Sb8Se3 (R-3m, No. 166) by rVV10 -> crystallographic density Dx 5.90 g/cc, E_compound − E_competing phases 4 meV per atom, density of states at the Fermi level 0.08 per eV per atom
CuAlSeS (I212121, No. 24) by DFT (r2SCAN) -> crystallographic density Dx 4.20 g/cc, E_compound − E_competing phases 9 meV per atom, cohesive energy 4.10 eV per atom
CrB-type LaGa (Cmcm) by DFT (r2SCAN) -> crystallographic density Dx 6.18 g/cc, cohesive energy 4.08 eV per atom, density of states at the Fermi level 0.65 per eV per atom
manganese aluminium boride MAB phase by DFT-PBEsol -> crystallographic density Dx 5.94 g/cc, E_compound − E_competing phases -79 meV per atom, density of states at the Fermi level 0.38 per eV per atom
Ti2VMo2 (R-3m, No. 166) by DFT (r2SCAN) -> crystallographic density Dx 7.29 g/cc, E_compound − E_competing phases 40 meV per atom, cohesive energy 5.11 eV per atom, density of states at the Fermi level 1.10 per eV per atom
TaRhGa (Pnma, No. 62) by DFT (r2SCAN) -> crystallographic density Dx 12.67 g/cc, E_compound − E_competing phases 121 meV per atom, cohesive energy 5.86 eV per atom, density of states at the Fermi level 0.58 per eV per atom
Cu3Pt3S8 (R-3m, No. 166) by DFT (r2SCAN) -> crystallographic density Dx 6.78 g/cc, E_compound − E_competing phases 8 meV per atom, cohesive energy 4.13 eV per atom, density of states at the Fermi level 0.21 per eV per atom
Zr3Ni4As4 (Pm, No. 6) by DFT-PBEsol -> crystallographic density Dx 7.74 g/cc, E_compound − E_competing phases 46 meV per atom, density of states at the Fermi level 0.25 per eV per atom
ScFeAl (Amm2, No. 38), no spin by DFT (r2SCAN) -> crystallographic density Dx 4.60 g/cc, cohesive energy 4.25 eV per atom, density of states at the Fermi level 1.487 per eV per atom
La3AgSnS7 (P63, No. 173) by r²SCAN+rVV10 -> crystallographic density Dx 5.09 g/cc, E_compound − E_competing phases -8 meV per atom, cohesive energy 5.18 eV per atom; vs experiment: density 5.158 g/cm³ (hexagonal, calculated from lattice parameters)
CaPtGa (Pnma, No. 62) by DFT (r2SCAN) -> crystallographic density Dx 8.53 g/cc, E_compound − E_competing phases -26 meV per atom, cohesive energy 4.52 eV per atom, density of states at the Fermi level 0.54 per eV per atom
Mg3CdS4 (Pmn21, No. 31) by r²SCAN+rVV10 -> crystallographic density Dx 2.83 g/cc, E_compound − E_competing phases 36 meV per atom, cohesive energy 3.81 eV per atom
PbBi2S4 (Pnma) by r²SCAN+rVV10 -> crystallographic density Dx 7.15 g/cc, E_compound − E_competing phases -3 meV per atom, cohesive energy 3.45 eV per atom; vs experiment: density 7.19 g/cm³ (galenobismutite, X-ray density, X-ray cell)
Mg2SnSiN4 (I-4) by DFT (r2SCAN) -> crystallographic density Dx 4.29 g/cc, E_compound − E_competing phases 48 meV per atom, cohesive energy 4.70 eV per atom
KTaOBr4 (C2, No. 5) by DFT (r2SCAN) -> crystallographic density Dx 4.64 g/cc, E_compound − E_competing phases -8 meV per atom, cohesive energy 4.19 eV per atom
BaNi2Ge (Pmmn, No. 59) by DFT (r2SCAN) -> crystallographic density Dx 6.63 g/cc, E_compound − E_competing phases 19 meV per atom, cohesive energy 4.20 eV per atom, density of states at the Fermi level 0.45 per eV per atom
orthorhombic InS (Pnnm) by r²SCAN+U+rVV10 -> crystallographic density Dx 5.15 g/cc, E_compound − E_competing phases -35 meV per atom; vs experiment: density 5.18 g/cm³
AgMg2AlS4 (I-42m, No. 121) by r²SCAN+rVV10 -> crystallographic density Dx 2.98 g/cc, E_compound − E_competing phases 24 meV per atom, cohesive energy 4.13 eV per atom
SnGeO4 (I41md, No. 109) by r²SCAN+rVV10 -> crystallographic density Dx 6.64 g/cc, E_compound − E_competing phases 49 meV per atom, cohesive energy 5.03 eV per atom
Sc3HfO (P4/mmm) by r²SCAN+rVV10 -> crystallographic density Dx 5.92 g/cc, E_compound − E_competing phases 133 meV per atom, cohesive energy 5.62 eV per atom, density of states at the Fermi level 0.84 per eV per atom
Ti2B3 (Cmcm, No. 63) by DFT (r2SCAN) -> crystallographic density Dx 4.56 g/cc, E_compound − E_competing phases 1 meV per atom, cohesive energy 6.62 eV per atom, density of states at the Fermi level 0.27 per eV per atom
MgRhCd (P21/c, No. 14) by DFT (r2SCAN) -> crystallographic density Dx 7.89 g/cc, E_compound − E_competing phases 107 meV per atom, cohesive energy 2.99 eV per atom, density of states at the Fermi level 0.46 per eV per atom
Cu2Te2Se (P-1, No. 2) by DFT (r2SCAN) -> crystallographic density Dx 6.28 g/cc, E_compound − E_competing phases 105 meV per atom, cohesive energy 2.98 eV per atom, density of states at the Fermi level 0.22 per eV per atom
Sc3Ir3Ge2B (P-62m, No. 189) by DFT (r2SCAN) -> crystallographic density Dx 10.59 g/cc, E_compound − E_competing phases 34 meV per atom, cohesive energy 6.24 eV per atom, density of states at the Fermi level 0.30 per eV per atom
Li2Nb5C3 (R-3m) by r²SCAN+rVV10 -> crystallographic density Dx 5.69 g/cc, E_compound − E_competing phases 252 meV per atom, cohesive energy 6.29 eV per atom, density of states at the Fermi level 0.41 per eV per atom
Mg2ZrSn (P4/nmm) by DFT (r2SCAN) -> crystallographic density Dx 4.64 g/cc, E_compound − E_competing phases 172 meV per atom, cohesive energy 3.25 eV per atom, density of states at the Fermi level 0.49 per eV per atom
Zr3GaC2 (P63/mmc, No. 194) by DFT (r2SCAN) -> crystallographic density Dx 6.47 g/cc
Pd3Ge2 (Cmcm, No. 63) by r²SCAN+rVV10 -> crystallographic density Dx 9.87 g/cc, E_compound − E_competing phases 45 meV per atom, cohesive energy 4.74 eV per atom, density of states at the Fermi level 0.29 per eV per atom
Zr2Co3Ga (P63/mmc, No. 194) by DFT (r2SCAN) -> crystallographic density Dx 8.09 g/cc, E_compound − E_competing phases 45 meV per atom, cohesive energy 5.07 eV per atom, density of states at the Fermi level 0.48 per eV per atom
In6WO12 (R-3, No. 148) by r²SCAN+rVV10 -> crystallographic density Dx 7.62 g/cc, E_compound − E_competing phases 4 meV per atom, cohesive energy 5.05 eV per atom
Pb2BiTe2Se2 (C2/m, No. 12) by r²SCAN+rVV10 -> crystallographic density Dx 7.73 g/cc, E_compound − E_competing phases 105 meV per atom, cohesive energy 3.11 eV per atom, density of states at the Fermi level 0.28 per eV per atom
Fe4Ni3 (P-1, No. 2) by DFT (r2SCAN) -> crystallographic density Dx 8.39 g/cc, E_compound − E_competing phases 29 meV per atom, cohesive energy 4.72 eV per atom, density of states at the Fermi level 0.69 per eV per atom